Computed values

HSE06 predicts that Ga vacancy near the pseudomorphic Al0.25Ga0.75N/GaN(0001) interface (1.0 Å inside GaN from its Ga-polar (0001) interface with Al0.25Ga0.75N (interface 1), bonded to 4 N) (remark: one site in one model; this method missed its lab check) has an effective correlation energy U (charge -1) of 0.43 eV and an effective correlation energy U (charge -2) of 0.40 eV.
HISS gives interstitial O near the SiO2/Si0.75Ge0.25(110) interface, with the Si0.75Ge0.25 strained to Si (0.3 Å from interface 1 inside Si0.75Ge0.25, charge-dependent bonding: 2 Si at 0, 2 Si at -2) (remark: one site in one model; its rebonding leaves an atom further out short of a bond; the same calculation in HSE06 missed its lab check) an effective correlation energy U (charge -1) of -3.43 eV.
TASK predicts that a missing Si atom close to the Si3N4/Si(001) heterointerface (Si side of interface 1, 5.4 Å in, site bound to 4 Si) (remark: one site in one model; the same calculation in HSE06 missed its lab check) has an effective correlation energy U (charge +1) of 0.04 eV, an effective correlation energy U (charge 0) of 1.19 eV and an effective correlation energy U (charge -1) of 0.16 eV.
TASK gives C_i near the SiO2/4H-SiC(11-20) interface (1.3 Å into the amorphous SiO2 from interface 2, bonded to 1 C + 1 H + 1 O + 1 Si at charge +2, bonded to 1 O + 2 Si at charge -2) (remark: one site in one model; includes a wider rearrangement of the stack; the defect moves or rebonds away from this site; the same calculation in HSE06 missed its lab check) an effective correlation energy U (charge 0) of 4.19 eV and an effective correlation energy U (charge -1) of -0.54 eV.
HISS gives a missing germanium atom near the interface of pseudomorphic Si0.5Ge0.5 on Si(001) (7.7 Å from interface 1 on the Si0.5Ge0.5 side, at a site with 3 Ge and 1 Si nearest neighbours) (remark: one site in one model; a nearby site is lower; a lower state of another sort isn't counted; the same calculation in HSE06 missed its lab check) an effective correlation energy U (charge 0) of 0.65 eV.
HISS gives V_Si near the interface of HfO2 over SiO2 on Si(001) (in Si, d = 3.0 Å from interface 1 (top Si(001) face/SiO2), site CN = 4 (Si)) (remark: one site in one model; a nearby site is lower; a lower state of another sort isn't counted; not converged with the cell's size; the same calculation in HSE06 missed its lab check) an effective correlation energy U (charge 0) of 0.32 eV and an effective correlation energy U (charge -1) of 0.69 eV.
r2SCAN predicts that interstitial H near the interface of Al2O3 on Si(001) (0.1 Å into the Si from interface 1, the upper (001) face of Si against Al2O3, bonded to 1 O at charge +1, bonded to 1 Si at charge -1) (remark: one site in one model; the same calculation in HSE06 missed its lab check) has an effective correlation energy U (charge 0) of 0.11 eV.
HISS predicts that interstitial H atom in the vicinity of the a-Al2O3/a-SiO2 interface (4.3 Å from interface 2 in a-SiO2, bonded to 1 O for q = +1 and to 1 Si for q = -1) (remark: one site in one model; its rebonding leaves an atom further out short of a bond; the H stays a proton, with its electrons on the stack's own atoms; its depth differs with its charge; the same calculation in HSE06 missed its lab check) has an effective correlation energy U (charge 0) of -1.21 eV.
HISS predicts that an O vacancy near the interface of amorphous La2O3 on amorphous SiO2 (0.3 Å into the amorphous SiO2 from interface 1, at a site bonded to 2 La + 1 Si) (remark: one site in one model; not converged with the cell's size; the same calculation in HSE06 missed its lab check) has an effective correlation energy U (charge +1) of -0.48 eV.
HISS gives a P vacancy near the interface of Al2O3 on In-terminated InP(001) (1.9 Å into the InP from interface 2, the lower cation-terminated (001) face of InP against Al2O3, at a site bonded to 4 In) (remark: one site in one model; includes a wider rearrangement of the stack; the same calculation in HSE06 missed its lab check) an effective correlation energy U (charge -1) of 0.07 eV.
HSE06 gives vacant As site near the boundary between HfO2 and GaAs(110) (3.1 Å from interface 1 toward the GaAs bulk, top (110) GaAs/HfO2 boundary, bonds to 4 Ga) (remark: one site in one model; the defect moves or rebonds away from this site; this method missed its lab check) an effective correlation energy U (charge 0) of -0.41 eV and an effective correlation energy U (charge -1) of 0.99 eV.
r2SCAN predicts that a Ga vacancy near the interface of SiO2 on the polar faces of Al0.25Ga0.75N (1.2 Å into the Al0.25Ga0.75N from interface 2, the N face, (000-1), of Al0.25Ga0.75N against SiO2, at a site bonded to 4 N) (remark: one site in one model; the defect moves or rebonds away from this site; not converged with the cell's size; an unsure charge correction; the same calculation in HSE06 missed its lab check) has an effective correlation energy U (charge -2) of 0.39 eV.
HISS predicts that interstitial H atom in the vicinity of the a-La2O3/a-HfO2 interface (amorphous La2O3 layer, 0.1 Å away from interface 1, bonded to 1 oxygen when the charge is +1, and to 1 hafnium and 2 lanthanum when it is -1) (remark: one site in one model; the H stays a proton, with its electrons on the stack's own atoms; the same calculation in HSE06 missed its lab check) has an effective correlation energy U (charge 0) of -2.38 eV.
HSE06 gives interstitial O atom in the vicinity of the a-SiO2/a-InGaZnO4 interface (InGaZnO4 (amorphous), 5.7 Å in from interface 1, first coordination shell 1 In + 1 O + 1 Zn at defect charge +2 vs. 2 Ga + 1 In + 1 Zn at -2) (remark: one site in one model; the defect moves or rebonds away from this site; not converged with the cell's size; an unsure charge correction; its depth differs with its charge; this method missed its lab check) an effective correlation energy U (charge +1) of -0.41 eV.
HISS gives interstitial H near the interface of SiO2 on Si(001) subjected to 1.5% biaxial tensile strain (1.2 Å from interface 1 in a-SiO2, bonded to 1 Si for q = +1 and to 1 H for q = -1) (remark: one site in one model; includes a wider rearrangement of the stack; its rebonding leaves an atom further out short of a bond; the defect moves or rebonds away from this site; the H stays a proton, with its electrons on the stack's own atoms; not converged with the cell's size; its depth differs with its charge; the same calculation in HSE06 missed its lab check) an effective correlation energy U (charge 0) of -0.41 eV.
r2SCAN predicts that a near-interface V_As in a pseudomorphic In0.5Ga0.5As/InP(001) heterostructure (6.6 Å from interface 1 on the In0.5Ga0.5As side, at a site with 2 Ga and 2 In nearest neighbours) (remark: one site in one model; not converged with the cell's size; the same calculation in HSE06 missed its lab check) has an effective correlation energy U (charge 0) of -0.06 eV and an effective correlation energy U (charge -1) of 0.41 eV.